Calculated properties

With HSE06 hybrid DFT, we obtain for Sr₄GeS₅ (I4, tetragonal) (at 4 GPa) a (V − V0)/V0 of -6.885 %.
With r2SCAN meta-GGA, we obtain for Ti₄Fe (I4/m, tetragonal) (at 3 GPa) a (V − V0)/V0 of -2.112 %.
With r2SCAN meta-GGA, we obtain for Al2BAs3 (I-4m2) (at 2 GPa) a (V − V0)/V0 of -2.134 %.
With HSE06 hybrid DFT, we obtain for CsNbCl6 (R-3) (at 4 GPa) (remark: doubtful: two programs disagree under PBEsol) a (V − V0)/V0 of -22.55 %.